Computed values

According to DFT (r2SCAN), a Ga atom (bonded to 5 O; 3.85 Å from the defect) at an O vacancy (charge +2; the missing O was bonded to 1 Ga and 2 Zn; nearest metals Zn at 2.4 Å, Ga at 2.5 Å, Zn at 2.7 Å, Zn at 3.0 Å and Zn at 3.4 Å) in amorphous In-Ga-Zn-O (In:Ga:Zn = 5:1:3) (remark: not checked against measurements; a learned potential made the glass; includes a lasting rearrangement of the glass; without the cell's charged background, about 0.2 eV higher per unit of positive charge; with the core hole its sign may differ) has an initial-state Ga 1s binding-energy shift (relative to its element's mean in the defect-free film) of 0.36 eV and an initial-state Ga 1s binding-energy shift (relative to the same atom without the defect) of 0.15 eV.